DFT results

When CaNb2O6 (calcium metaniobate) (P21/c, monoclinic) is calculated with derived from the study of a defect (r2SCAN, against HSE06's band edges), and from the study of self-trapping (r2SCAN, with the carrier's self-interaction removed), the cost of replacing a hole by a proton is -1.89 eV.
When Be5Ge2Si3N10 (I-4, tetragonal) is calculated with r2SCAN, the formation energy is -1.1 eV per atom.
We ran r2SCAN on V2YSmO6 (P21/m, monoclinic) (remark: 4f levels left out) and found that its calculated band gap is 0.3 eV.
When Cd3(CO3)(SeO3)(OH)2 (Pnma) is calculated with r2SCAN, the density is 5.19 g/cm³, the energy above competing phases is -3 meV/atom and the cohesive energy is 3.98 eV/atom.
We ran RPBE on a trirutile nickel tantalate(110) slab (slab: large) and found that its adsorption energy of CO by RPBE is -0.50 eV.
We ran HSE06 on Nb2HfO7 (Pa-3, cubic) and found that its calculated least direct gap is 5.32 eV.
When Nb7TiMgGe4C6 (Pm, monoclinic) is calculated with r2SCAN, the volume is 14 Å³ per atom.
We ran r2SCAN on CoZn (I41/amd) and found that its density is 8.51 g/cm³, its energy above competing phases is 107 meV/atom, its cohesive energy is 3.05 eV/atom and its states at Fermi level is 0.77 per eV per atom.
When the (0001) surface of Nb2CSe2 (P-3c1) is calculated with r2SCAN+rVV10, the surface energy is 0.2 J/m².
When TaLi3Se4 (I-43m, cubic) is calculated with HSEsol, the net magnetic moment is 0.0 μB per atom.
We ran r2SCAN+U on Ti15FeO32 (I-4m2, tetragonal) and found that its density is 3.89 g/cm³ and its energy above competing phases is 23 meV/atom.
We ran SCAN on ThMn2SiC (Cmcm) and found that its formation energy is -0.5 eV per atom.
We ran band alignment (HSE06, as a correction to r2SCAN+rVV10) on a CuLiSiS3(010) slab (Cc, monoclinic) (against: water) (remark: a learned potential puts a cut that couldn't be used 0.08 J/m² lower) and found that its margin for making hydrogen at pH 7 by HSE06 is 0.85 eV, its margin for making oxygen at pH 7 by HSE06 is 0.93 eV and its limiting margin for splitting neutral water by HSE06 at the most stable face is 0.85 eV.
We ran r2SCAN on V16Zn6GdNaO48 (C2, monoclinic) (remark: the magnetic order is undecided) and found that its net magnetic moment is 0.1 μB per atom.
We ran r2SCAN on Fe2Te (P63/mcm) and found that its bulk modulus is 52 GPa.
We ran r2SCAN on a Re4W2NbTa2(110) slab (I4/mmm, tetragonal) and found that its work function is 4.7 eV.